DFT results

r2SCAN+rVV10 gives CaAl2Si2-type BaMg2As2 a ρ of 4.17 g/cm3, a decomposition energy (negative if stable) of -127 meV atom⁻¹ and an atomization energy per atom of 3.55 eV/atom. r2SCAN meta-GGA predicts that Nb3SiC [No. 63] has a ρ of 7.35 g/cm3, a decomposition energy (negative if stable) of -1 meV atom⁻¹, an atomization energy per atom of 7.03 eV/atom and a D(EF) of 0.44 per eV per atom. r2SCAN meta-GGA predicts that Mn2FeB2 [No. 127] has a ρ of 6.96 g/cm3, a decomposition energy (negative if stable) of 37 meV atom⁻¹, an atomization energy per atom of 5.04 eV/atom and a D(EF) of 0.52 per eV per atom. r2SCAN+rVV10 predicts that tetragonal AIS has a ρ of 4.91 g/cm3, a decomposition energy (negative if stable) of -10 meV atom⁻¹ and an atomization energy per atom of 3.55 eV/atom. Experimentally, it has a density of 4.92 g/cm³ (laforetite).